DFT results

[r2SCAN+rVV10] C₂H₆N₄S [P1̄, no. 2]: average QTAIM charge of C = 1.19 e, average QTAIM charge of H = 0.48 e, average QTAIM charge of N = -1.33 e, average QTAIM charge of S = 0.07 e
[r2SCAN+rVV10] K₃NaMg₂Cl₈ [P3̄m1, no. 164]: average QTAIM charge of K = 0.89 e, average QTAIM charge of Na = 0.88 e, average QTAIM charge of Mg = 1.72 e, average QTAIM charge of Cl = -0.87 e
[r2SCAN+U] barium manganese fluoride [I4/mcm, no. 140]: average QTAIM charge of Ba = 1.73 e, average QTAIM charge of Mn = 1.64 e, average QTAIM charge of F = -0.84 e
[r2SCAN] Fe₂IrPt [I4/mmm, no. 139]: average QTAIM charge of Fe = 0.81 e, average QTAIM charge of Ir = -0.76 e, average QTAIM charge of Pt = -0.85 e
[r2SCAN] CuTaS₃ [Pnma, no. 62]: average QTAIM charge of Cu = 0.52 e, average QTAIM charge of Ta = 2.10 e, average QTAIM charge of S = -0.87 e
[r2SCAN] LaRh3Pd2 [P6/mmm]: average QTAIM charge of La = 1.68 e, average QTAIM charge of Rh = -0.31 e, average QTAIM charge of Pd = -0.37 e
[r2SCAN] Mg3MnRh3 [R-3m]: average QTAIM charge of Mg = 1.55 e, average QTAIM charge of Mn = 0.62 e, average QTAIM charge of Rh = -1.76 e
[r2SCAN] Sc₅Co₄Sn [P4/mmm, no. 123]: average QTAIM charge of Sc = 1.41 e, average QTAIM charge of Co = -1.48 e, average QTAIM charge of Sn = -1.14 e
[r2SCAN+rVV10] Y₅Ge₂Bi₂ [Cmce, no. 64]: average QTAIM charge of Y = 1.57 e, average QTAIM charge of Ge = -2.13 e, average QTAIM charge of Bi = -1.79 e
[r2SCAN] Hf₃Rh₅ [Pbam, no. 55]: average QTAIM charge of Hf = 1.71 e, average QTAIM charge of Rh = -1.03 e
[r2SCAN] Ca₅Si₄ [C2/m, no. 12]: average QTAIM charge of Ca = 1.32 e, average QTAIM charge of Si = -1.64 e
[r2SCAN+rVV10] Ba₅InBr₅ [C2/m, no. 12]: average QTAIM charge of Ba = 1.31 e, average QTAIM charge of In = -2.20 e, average QTAIM charge of Br = -0.87 e
[r2SCAN+rVV10] Rb2SnSb2Se6 [P-3]: average QTAIM charge of Rb = 0.81 e, average QTAIM charge of Sn = 1.41 e, average QTAIM charge of Sb = 0.91 e, average QTAIM charge of Se = -0.81 e
[r2SCAN] Dy3Co2Ge4 [C2/m]: average QTAIM charge of Dy = 1.51 e, average QTAIM charge of Co = -0.36 e, average QTAIM charge of Ge = -0.95 e
[r2SCAN] Ti₅MoAl₂ [I4/mmm, no. 139]: average QTAIM charge of Ti = 0.79 e, average QTAIM charge of Mo = -2.10 e, average QTAIM charge of Al = -0.93 e
[r2SCAN] SrEr₂S₄ [Pnma, no. 62]: average QTAIM charge of Sr = 1.56 e, average QTAIM charge of Er = 1.98 e, average QTAIM charge of S = -1.38 e